Computed values

r²SCAN predicts that the (10-11) surface plane of Na3Sc2Pb3 (P6_3/mcm, #193) has a work function of 3.1 eV.